First-principles data

r²SCAN predicts that Ce1 In5 Rh1 in P4/mmm has a net spin moment of 0.00 μ_B/atom. the study of adsorption in BEEF-vdW (on RPBE's structures) predicts that the (201) surface plane of B20 nickel monosilicide in P213 has a Bayesian error estimate σ for the adsorption energy of hydrogen (BEEF-vdW) of 0.06 eV, a BEEF-vdW ensemble standard deviation of the CO adsorption energy of 0.10 eV and a BEEF-vdW ensemble spread of the difference between the H* and CO* binding energies of 0.09 eV. r²SCAN gives NbNiAs in Pnma a mean atomic volume of 14.1 Å^3/atom. r2SCAN+rVV10 predicts that Ti4ON4 in I4/m has an E_f of -2.14 eV per atom. r²SCAN predicts that Co3 Pb1 Sn5 in C2/m has a shear modulus of 45 GPa and a Young's modulus E of 115 GPa. r2SCAN+rVV10 gives the (1-10) surface plane of Cu1 Rb1 Te3 in P-1 a surface energy per unit area of 0.32 J/m². r²SCAN gives La2 Ni2 Zn1 in Immm a mass per unit volume of 7.52 g/cm^3, a formation energy ΔE_cp relative to the most competing phases of 3 meV/atom, a cohesive energy per atom of 4.05 eV per atom and a density of states at the Fermi energy of 0.77 per eV per atom. r²SCAN predicts that the (112) surface plane of Mg1 Pt5 Si1 in P4/mmm has an E_vac − E_F of 5.11 eV. r²SCAN predicts that Bi17 Fe1 O36 Y6 in P1 has a mass per unit volume of 7.64 g/cm^3, a formation energy ΔE_cp relative to the most competing phases of 84 meV/atom and a cohesive energy per atom of 4.72 eV per atom. RPBE gives the (0001) surface plane of As1 Cu1 Ge1 Se1 in R3m (remark: relaxed again to a volume 9% larger than its try's) a RPBE ΔE_ads(*O) of 1.12 eV, a DFT-RPBE CO adsorption energy of -0.57 eV and a DFT-RPBE adsorption energy of atomic oxygen minus that of CO of 1.69 eV. r²SCAN predicts that the (11-24) surface plane of Au1 Pb1 Sm1 in P63/mmc (remark: perhaps lowered by a distortion) has a surface energy per unit area of 0.71 J/m². r2SCAN+D4 gives Sb8 Se3 in R-3m a computed VBM–CBM gap of 0.00 eV.